Computed values

atomic Cl adsorbed on Al-terminated θ-CuAl2(001) precovered with 21.9 Cu per nm², in-plane cell area 1.46 nm²
functional: rev-vdW-DF2
remark: the surface itself rearranges; the layer rearranges into a lower form than its reference; the layer has a lower arrangement that the search missed; the layer is metastable
change in work function due to adsorption: 0.10 eV
harmonic ν_max of the adsorbate: 222 1/cm

EtSH adsorbed on bare Al(111), coverage 0.91 per nm², intact
functional: r2SCAN+rVV10
adsorbate-induced work function change: -0.78 eV